Calculated properties

## W on Ga's site with added F near the interface of amorphous SiO2 on amorphous InGaZnO4 (model 2), 4.0 Å into the amorphous InGaZnO4 from interface 1
HSE results
remark: one site in one model; includes a wider rearrangement of the stack; an unsure charge correction; not checked against measurements
binding energy (positive if bound) relative to a free F atom (Fermi level at the VBM of amorphous InGaZnO4): 1.70 eV
binding energy (positive if bound) relative to a free F atom (Fermi level at mid-gap of amorphous InGaZnO4): 3.01 eV
binding energy (positive if bound) relative to a free F atom (Fermi level at the CBM of amorphous InGaZnO4): 4.32 eV

## F-decorated O vacancy near the interface of amorphous HfO₂ on amorphous In₃GaZn₂O₈, 0.5 Å into the a-In₃GaZn₂O₈ from interface 1
HSE results
remark: one site in one model; a lower structure may be missing; not checked against measurements
binding energy (positive if bound) relative to a free F atom (Fermi level at the VBM of amorphous In3GaZn2O8): 3.79 eV
binding energy (positive if bound) relative to a free F atom (Fermi level at mid-gap of amorphous In3GaZn2O8): 4.92 eV

## regular As-As bond with added F near the interface of Al2O3 on As-terminated In0.5Ga0.5As(001), depth 1.2 Å in the In₀.₅Ga₀.₅As, upper As-terminated (001) face against Al₂O₃, interface 1
HSE results
remark: one site in one model; the passivant doesn't stay bonded at the defect; includes a wider rearrangement of the stack; not checked against measurements
binding energy (positive if bound) relative to a free F atom (charge +1 before and after): 4.34 eV
binding energy (positive if bound) relative to a free F atom (charge 0 before and after): 4.75 eV
binding energy (positive if bound) relative to a free F atom (Fermi level at the VBM of In0.5Ga0.5As): 4.85 eV
binding energy (positive if bound) relative to a free F atom (Fermi level at mid-gap of In0.5Ga0.5As): 5.11 eV
binding energy (positive if bound) relative to a free F atom (Fermi level at the CBM of In0.5Ga0.5As): 5.37 eV

## F-decorated O vacancy near the interface of amorphous HfO₂ on amorphous In₂O₃, 2.0 Å into the a-HfO₂ from interface 1
HISS results
remark: one site in one model; a lower structure may be missing; not checked against measurements
binding energy (positive if bound) relative to a free F atom (Fermi level at the VBM of amorphous In2O3): 2.36 eV
binding energy (positive if bound) relative to a free F atom (Fermi level at mid-gap of amorphous In2O3): 3.84 eV
binding energy (positive if bound) relative to a free F atom (Fermi level at the CBM of amorphous In2O3): 5.32 eV

## O vacancy with added F near the interface of La-doped HfO2/SiO2 on Si(001), 0.2 Å into the amorphous HfO2 from interface 2, the first interface of SiO2 with HfO2
r²SCAN results
remark: one site in one model; not checked against measurements
binding energy (positive if bound) relative to a free F atom (charge +1 before and after): 6.56 eV

## regular Si-Si bond with added F near the interface of SiO2 on Si(001), 0.2 Å into the a-SiO₂ from interface 2
r²SCAN results
remark: one site in one model; the passivant doesn't stay bonded at the defect; not checked against measurements
binding energy (positive if bound) relative to a free F atom (charge 0 before and after): 3.64 eV
binding energy (positive if bound) relative to a free F atom (Fermi level at mid-gap of Si): 3.76 eV
binding energy (positive if bound) relative to a free F atom (Fermi level at the CBM of Si): 4.14 eV

## carbon on the oxygen site with added fluorine near the interface of a-Al₂O₃ on a-InGaZnO₄, 2.8 Å into the a-InGaZnO₄ from interface 1
r²SCAN results
remark: one site in one model; includes a wider rearrangement of the stack; an unsure charge correction; not checked against measurements
binding energy (positive if bound) relative to a free F atom (charge +4 before and after): 4.13 eV
binding energy (positive if bound) relative to a free F atom (Fermi level at the VBM of amorphous InGaZnO4): 4.13 eV
binding energy (positive if bound) relative to a free F atom (Fermi level at mid-gap of amorphous InGaZnO4): 4.37 eV
binding energy (positive if bound) relative to a free F atom (Fermi level at the CBM of amorphous InGaZnO4): 5.13 eV

## F-decorated O vacancy near the interface of amorphous Al₂O₃ on amorphous In₃GaZn₂O₈, 0.6 Å into the a-In₃GaZn₂O₈ from interface 2
HSE results
remark: one site in one model; a lower structure may be missing; not checked against measurements
binding energy (positive if bound) relative to a free F atom (Fermi level at the VBM of amorphous In3GaZn2O8): 3.62 eV
binding energy (positive if bound) relative to a free F atom (Fermi level at mid-gap of amorphous In3GaZn2O8): 4.76 eV
binding energy (positive if bound) relative to a free F atom (Fermi level at the CBM of amorphous In3GaZn2O8): 5.89 eV

## germanium dangling bond with three germanium neighbors after fluorine addition, close to the interface of HfO₂ with Ge(001), bottom interface Ge(001)/HfO₂, no. 2, 0.6 Å on the Ge side
HISS results
remark: one site in one model; the site was built around H, so may be tight; a lower structure may be missing; the passivant also bonds to other atoms; not checked against measurements
binding energy (positive if bound) relative to a free F atom (charge 0 before and after): 4.95 eV
binding energy (positive if bound) relative to a free F atom (Fermi level at the VBM of Ge): 4.95 eV
binding energy (positive if bound) relative to a free F atom (Fermi level at mid-gap of Ge): 4.73 eV
binding energy (positive if bound) relative to a free F atom (Fermi level at the CBM of Ge): 4.27 eV

## an O vacancy with added F near the interface of amorphous HfO2 on amorphous InGaZn4O7, 0.6 Å into the amorphous InGaZn4O7 from interface 1
HSE results
remark: one site in one model; not checked against measurements
binding energy (positive if bound) relative to a free F atom (charge +1 before and after): 6.10 eV

## F-decorated O vacancy near the interface of amorphous HfO₂ on amorphous SiO₂, 0.3 Å into the a-HfO₂ from interface 1
HSE results
remark: one site in one model; its depth differs with its charge; not checked against measurements
binding energy (positive if bound) relative to a free F atom (charge +1 before and after): 6.88 eV

## a C dangling bond (backed by three Si) with added F near the interface of SiO2 on the polar faces of 4H-SiC (model 3), 0.9 Å into the 4H-SiC from interface 2, the C face, (000-1), of 4H-SiC against SiO2
HISS results
remark: one site in one model; the site was built around H, so may be tight; a lower structure may be missing; not checked against measurements
binding energy (positive if bound) relative to a free F atom (charge 0 before and after): 3.82 eV
binding energy (positive if bound) relative to a free F atom (Fermi level at the VBM of 4H-SiC): 3.82 eV
binding energy (positive if bound) relative to a free F atom (Fermi level at mid-gap of 4H-SiC): 3.82 eV

## F-decorated O vacancy near the interface of amorphous Al₂O₃ on amorphous InGaZn₄O₇, 1.0 Å into the a-InGaZn₄O₇ from interface 1
HSE results
remark: one site in one model; not checked against measurements
binding energy (positive if bound) relative to a free F atom (charge +1 before and after): 6.27 eV

## F-decorated O vacancy near the interface of amorphous HfO₂ on amorphous InGaZnO₄, 1.0 Å into the a-InGaZnO₄ from interface 1
r²SCAN results
remark: one site in one model; includes a wider rearrangement of the stack; not checked against measurements
binding energy (positive if bound) relative to a free F atom (charge +1 before and after): 6.50 eV

## an O vacancy with added F near the interface of amorphous HfO2 on amorphous InGa3Zn2O8, 1.4 Å into the amorphous InGa3Zn2O8 from interface 1
r²SCAN results
remark: one site in one model; includes a wider rearrangement of the stack; a lower structure may be missing; not checked against measurements
binding energy (positive if bound) relative to a free F atom (Fermi level at the VBM of amorphous InGa3Zn2O8): 2.25 eV
binding energy (positive if bound) relative to a free F atom (Fermi level at mid-gap of amorphous InGa3Zn2O8): 3.11 eV
binding energy (positive if bound) relative to a free F atom (Fermi level at the CBM of amorphous InGa3Zn2O8): 3.96 eV

## oxygen vacancy after F addition in the near-interface region of Al₂O₃ (amorphous) on In₂O₃(001) (bixbyite), at a depth of 0.0 Å from interface 1 in bixbyite In₂O₃
HSE results
remark: one site in one model; not checked against measurements
binding energy (positive if bound) relative to a free F atom (charge +1 before and after): 6.79 eV
binding energy (positive if bound) relative to a free F atom (Fermi level at the VBM of bixbyite In2O3): 4.14 eV
binding energy (positive if bound) relative to a free F atom (Fermi level at mid-gap of bixbyite In2O3): 5.45 eV
binding energy (positive if bound) relative to a free F atom (Fermi level at the CBM of bixbyite In2O3): 6.14 eV

## near-interfacial Si DB (three back bonds to C) with added F in a stack of Al₂O₃ on (0001)-face 4H-SiC, depth 0.9 Å in the 4H-SiC, Al₂O₃ on Si-face (0001), interface 1
HISS results
remark: one site in one model; the site was built around H, so may be tight; a lower structure may be missing; not checked against measurements
binding energy (positive if bound) relative to a free F atom (charge 0 before and after): 6.32 eV
binding energy (positive if bound) relative to a free F atom (Fermi level at the VBM of 4H-SiC): 4.35 eV
binding energy (positive if bound) relative to a free F atom (Fermi level at mid-gap of 4H-SiC): 6.19 eV
binding energy (positive if bound) relative to a free F atom (Fermi level at the CBM of 4H-SiC): 5.65 eV

## Si dangling bond (backed by two Si and one Ge) with added F near the interface of SiO2 on Si0.75Ge0.25(110) strained to Si, in the Si₀.₇₅Ge₀.₂₅, 0.9 Å away from interface 2
HISS results
remark: one site in one model; the site was built around H, so may be tight; a lower structure may be missing; not checked against measurements
binding energy (positive if bound) relative to a free F atom (charge 0 before and after): 5.43 eV
binding energy (positive if bound) relative to a free F atom (Fermi level at the VBM of Si0.75Ge0.25): 5.40 eV
binding energy (positive if bound) relative to a free F atom (Fermi level at mid-gap of Si0.75Ge0.25): 5.43 eV
binding energy (positive if bound) relative to a free F atom (Fermi level at the CBM of Si0.75Ge0.25): 5.43 eV

## an N vacancy with added F near the interface of pseudomorphic Al0.25Ga0.75N on GaN(0001), 1.6 Å into the GaN from interface 1, the Ga face, (0001), of GaN against Al0.25Ga0.75N
HSE results
remark: one site in one model; not checked against measurements
binding energy (positive if bound) relative to a free F atom (charge +2 before and after): 6.21 eV
binding energy (positive if bound) relative to a free F atom (charge +1 before and after): 3.71 eV
binding energy (positive if bound) relative to a free F atom (charge 0 before and after): 4.34 eV
binding energy (positive if bound) relative to a free F atom (Fermi level at the VBM of GaN): 5.71 eV
binding energy (positive if bound) relative to a free F atom (Fermi level at mid-gap of GaN): 5.01 eV
binding energy (positive if bound) relative to a free F atom (Fermi level at the CBM of GaN): 4.28 eV

## an N vacancy with added F near the interface of SiO2 on the polar faces of GaN, 1.3 Å into the GaN from interface 1, the Ga face, (0001), of GaN against SiO2
HSE results
remark: one site in one model; the defect moves or rebonds away from this site; its depth differs with its charge; not checked against measurements
binding energy (positive if bound) relative to a free F atom (charge +1 before and after): 3.84 eV

## O vacancy with added F near the HfO₂/Si(001) interface, 0.3 Å into the amorphous HfO2 from interface 1, the upper (001) face of Si against HfO2
HSE results
remark: one site in one model; not checked against measurements
binding energy (positive if bound) relative to a free F atom (charge +1 before and after): 6.19 eV

## Ge dangling bond (backed by three Ge) with added F near the interface of nitrided GeO2 on Ge(001), 0.9 Å from interface 1 on the Ge side
HSE results
remark: one site in one model; the site was built around H, so may be tight; a lower structure may be missing; not checked against measurements
binding energy (positive if bound) relative to a free F atom (charge 0 before and after): 4.24 eV
binding energy (positive if bound) relative to a free F atom (Fermi level at the VBM of Ge): 4.24 eV
binding energy (positive if bound) relative to a free F atom (Fermi level at mid-gap of Ge): 3.92 eV
binding energy (positive if bound) relative to a free F atom (Fermi level at the CBM of Ge): 3.58 eV

## In dangling bond (backed by two As and one O) with added F near the interface of HfO2 on In-terminated InAs(001), 0.2 Å beneath interface 1 in InAs, upper cation-terminated (001) InAs–HfO₂ interface
r²SCAN results
remark: one site in one model; the site was built around H, so may be tight; a lower structure may be missing; the passivant also bonds to other atoms; not checked against measurements
binding energy (positive if bound) relative to a free F atom (charge 0 before and after): 5.22 eV
binding energy (positive if bound) relative to a free F atom (Fermi level at the VBM of InAs): 4.49 eV
binding energy (positive if bound) relative to a free F atom (Fermi level at mid-gap of InAs): 4.49 eV
binding energy (positive if bound) relative to a free F atom (Fermi level at the CBM of InAs): 4.49 eV